Crystal	Symmetry	Method	Lattice constant a [Å]	Lattice constant c [Å]	Density [g/cm³]	Mean distance to the nearest neighbour [Å]
Fe5Ga2Si	I4/mmm	GGA-PBEsol	3.935	11.29	8.485	2.394